DFT results

Within transition-state theory on r2SCAN+rVV10, W(CO)6 adsorbed on amorphous Si3N4 with 4.3×10¹⁴ cm⁻² NH2 and 4.3×10¹⁴ cm⁻² NH (1.16 nm² periodic slab model) (remark: not checked against measurements; one patch of a glass that a learned potential made; the slab has a lower form) is found to have a Arrhenius activation energy of molecular desorption (250 °C) of 0.47 eV, a log10 of the prefactor of molecular desorption in s⁻¹ (250 °C) of 16.9, a log10 of the rate constant of molecular desorption in s⁻¹ (150 °C) of 11.3, a log10 of the rate constant of molecular desorption in s⁻¹ (250 °C) of 12.4 and a log10 of the rate constant of molecular desorption in s⁻¹ (350 °C) of 13.1. Within PBEsol ΔSCF on HSE06 geometries, a Si atom (bonded to 4 O at 1.60 to 1.66 Å; 2.4 Å into the amorphous SiO2 from the SiO2/Al2O3 interface nearest the channel's upper face) in a stack of (001) silicon with Al2O3 over an interlayer of SiO2 (remark: atoms' shifts narrowly missed their lab check; one small model of the interface; the frozen core made Si's shifts 12% too large in test molecules; includes this model's interface dipole) is found to have a core-level Si 2p binding-energy shift (relative to the mean line inside the Si) of 3.30 eV, an initial-state part of the Si 2p shift (relative to the mean line inside the Si) of 1.28 eV and a final-state (screening) part of the Si 2p shift (relative to the mean line inside the Si) of 2.02 eV. the gas-phase dissociative electron attachment e⁻ + Mo(NtBu)(NH2) → Mo(NtBu) + NH2⁻ was studied in B2GP-PLYP-D3(BJ)//ωB97X-D3(BJ) (remark: not checked against measurements; a ground state's spin is unsure; spin-contaminated), where its thermochemical threshold energy at 0 K equals 3.41 eV. gaseous SiF3(OMe) (name: trifluoro(methoxy)silane) was studied in r2SCAN-D4//ωB97X-D3(BJ) (remark: not checked against measurements; the ion is at best metastable), where its adiabatic electron affinity equals -0.56 eV and its anion vertical detachment energy equals 1.80 eV. Within r²SCAN, a Zn atom (bonded to 4 O; 3.81 Å from the defect) at interstitial H (charge -1; as H on metal; nearest metals Zn at 1.7 Å, Zn at 1.7 Å, Zn at 2.6 Å, Zn at 2.6 Å and Zn at 2.7 Å) in amorphous In-Zn oxide (In:Zn = 1:3) (remark: such values missed their lab check; a learned potential made the glass; usually not the lowest form at this charge) is found to have a quadrupole coupling C_Q of ⁶⁷Zn of 21.7 MHz and a field-gradient asymmetry η of 0.79. Within BEEF-vdW on rescaled rev-vdW-DF2 geometries, Br in place of one Si atom in the top plane of the Si-terminated tetragonal MoSi2(112) surface (Br relaxes off the site) (remark: the same calculation in rev-vdW-DF2 missed its lab check on pure metals; metastable, as the impurity lies lower away from the site) is found to have a substitution energy (Br taken from gaseous HBr minus ½ H2, Si returned to solid Si) of -0.37 eV and a segregation energy (from the like site 4.4 Å deep, negative if this site is favored) of -4.39 eV. Within r²SCAN, a Zn atom (with a share of the trapped electrons; neighbours O at 1.93 and 1.96 Å; nearest metal In at 2.60 Å; 1.67 Å from the defect) at an O vacancy (charge 0; the missing O was bonded to 1 In, 1 Ga and 1 Zn; nearest metals Zn at 1.7 Å, In at 1.7 Å, Ga at 2.8 Å, In at 3.1 Å and Ga at 3.3 Å) in amorphous InGaZnO4 of low density (5.24 g/cm³) (remark: a learned potential made the glass) is found to have a gain of s electrons in the atom's sphere (relative to the same atom without the defect) of 0.10. A Zn atom (bonded to 4 O at 1.88 to 2.08 Å) in amorphous InGaZnO_x (In/Ga/Zn molar ratio 1/1/4) (quenched, defect-free, sample ID 3) was studied in r2SCAN with semicore states (remark: such values missed their lab check; a learned potential made the glass), where its quadrupole coupling C_Q of ⁶⁷Zn equals -24.6 MHz. Within r2SCAN+rVV10//rev-vdW-DF2, CHCCHCHCC* → CCHCHCC* + CH* on Ru(10-11) (remark: the same calculation in rev-vdW-DF2 missed its lab check) is found to have an activation barrier from the adsorbed reactant of 1.02 eV. Within r2SCAN on r2SCAN+rVV10 geometries, a surface O atom (bonded to Ti, and to In of the adsorbate; accepting an H bond from O; 0.1 Å below the adsorbate-free surface's top heavy atom) beside the adsorbed product of the step O-H* + InMe3 → O-InMe2* + CH4 on hydroxylated anatase TiO2 (001) facet with 4.7 singly coordinated OH groups per nm² (adsorbed at an areal density of 0.78/nm²) (remark: the real surface's full reconstruction is left out; the product may have lower forms) is found to have a Bader charge of O (ground state) of -1.13 e and a Bader charge of O (with the core hole, counting its charge) of -0.72 e. gaseous Co(OAc)2⁻ (rearranged, anion of: bis(acetato)cobalt) was studied in ωB97M-V//ωB97X-D3(BJ), where its ground-state spin multiplicity equals 3. the aqueous cleavage of the Si-Si bond of SiF-Si across the dimer of a nine-atom cage cut from Si(100) and capped with H (a cluster model of silicon) by F⁻ (associative pathway, 3 additional explicit waters, etchant concentration 1 mol/L) was studied in r2SCAN-D4/SMD//B3LYP-D4 (remark: this method missed its lab check; the change with temperature is unreliable), where its log10 of the Eyring rate per bond in s⁻¹ (80 °C, 1 mol/L of etchant) equals 6.4. Within r²SCAN, AuAl2 (Fm-3m) (fluorite-type structure, in tension along [110], other stresses relaxed) is found to have a shortest Au-Al distance (among the unstrained crystal's neighbours, at the highest stress) of 2.57 Å, a longest Au-Al distance (among the unstrained crystal's neighbours, at the highest stress) of 2.84 Å, a shortest Al-Al distance (among the unstrained crystal's neighbours, at the highest stress) of 2.71 Å and a longest Al-Al distance (among the unstrained crystal's neighbours, at the highest stress) of 3.26 Å. Within r2SCAN+rVV10, the tetragonal (P42/nmc) phase of HfO2 with cation-site V on 3.12% of cation sites and anion-site N on 1.56% of anion sites (unstressed, disorder represented by a single Hf31VO63N quasirandom cell) (remark: this method missed its lab check; the tetragonal cell is distorted, and is tetragonal only on average) is found to have a mean static permittivity (at fixed strain) of 29.2, a lowest principal static permittivity (at fixed strain) of 18.0, a middle principal static permittivity (at fixed strain) of 32.8 and a highest principal static permittivity (at fixed strain) of 36.7. Within scalar-relativistic MP2, the isolated neutral Br–W diatomic system (lowest-lying state found, measured from the free-atom dissociation limit) (remark: not checked against measurements) is found to have an interaction energy (0.6 Å apart) of 1599.0 eV, an interaction energy (0.7 Å apart) of 891.2 eV, an interaction energy (0.8 Å apart) of 530.1 eV, an interaction energy (0.9 Å apart) of 327.8 eV and an interaction energy (1 Å apart) of 206.7 eV. the gas-phase reaction Ta(iBu)F4 → TaF4 + iBu was studied in a collision-limit estimate on CCSD(T)//PBE0-D3(BJ) (remark: not checked against measurements), where its log10 of an upper bound on the high-pressure rate constant in s⁻¹ (200 °C) equals -11.7, its log10 of an upper bound on the high-pressure rate constant in s⁻¹ (300 °C) equals -6.1 and its log10 of an upper bound on the high-pressure rate constant in s⁻¹ (400 °C) equals -2.3. acac adsorbed on Al-terminated θ-CuAl2(001) (acac: acetylacetonate) was studied in rev-vdW-DF2 (remark: this method missed its lab check; the surface itself rearranges), where its formation energy (against CH4(g), H2O(g) and H2(g)) equals 2.55 eV. Within HSE06, interstitial Ta in 4H-SiC (P63mc) (remark: a lower state may be missing; this method missed its lab check on levels) is found to have an emission width at 300 K (hole capture at charge +1) of 0.41 eV. the transition state for O diffusion into Rh(111) (between the most stable adsorbed and absorbed (≤ 2.15 Å deep) states of O, at 1.8 atoms/nm²) was studied in rev-vdW-DF2, where its largest displacement of a host atom equals 0.98 Å and its strain energy of the host lattice equals 1.78 eV. Within r²SCAN, an additional Ga atom in phosphosilicate glass (PSG) containing one P atom for every eight Si atoms (charge state q = +1, lowest-energy site per supercell, averaged over supercells) (remark: the glass is a bond-switching model) is found to have a Bader charge of Ga of 0.87 e and a net spin moment of 0 μB. L21 InTiNi2 (r2SCAN lattice parameters and atomic positions) was studied in LAK + Boltzmann transport with a constant mean free path (remark: not checked against measurements; the lattice has imaginary phonons at 295 K in one or more functionals), where its transverse orbital magnetoresistance Δρ/ρ (averaged over three axes, with field times mean free path at 100 T nm) equals 1.3 %, its transverse orbital magnetoresistance Δρ/ρ (averaged over three axes, with field times mean free path at 1000 T nm) equals 38 %, its longitudinal orbital magnetoresistance Δρ/ρ (averaged over three axes, with field times mean free path at 100 T nm) equals 0.83 % and its longitudinal orbital magnetoresistance Δρ/ρ (averaged over three axes, with field times mean free path at 1000 T nm) equals 13 %. The band of the Si-H stretch of SiH bonded to two Ge and Si (mixed with the Si-H stretch of SiH bonded to Ge and two Si; 2 modes per cell) on H-saturated Si0.5Ge0.5(100)-(2×1) with one H per dimerized surface atom (slab model with a cell area of 1.2 nm²) was studied in PBEsol (remark: not checked against measurements; one random arrangement of the alloy; rough, from few k-points), where its infrared intensity (per cell, summed over both in-plane directions) equals 41 km/mol. A defect pair of a bismuth substitutional and a tin substitutional in diamond cubic Si (charge +1, atom: Sn with 3 Si at 2.51 Å and 1 Bi at 2.79 Å, part of the defect) was studied in HSE06 ΔSCF on r2SCAN geometries (remark: such values missed their lab check, which had only other elements; one k-point can split like atoms by about 0.3 eV), where its core-level Sn 3d binding-energy shift (relative to Sn on Si's site at charge 0) equals 0.53 eV. Within HSE06, N migration by the vacancy mechanism in alpha-quartz GeO2 (P3121) (path: the lowest for long-range travel, on O's site, paired with a vacancy of O, charge -1) (remark: not checked against measurements) is found to have a migration barrier of 3.50 eV.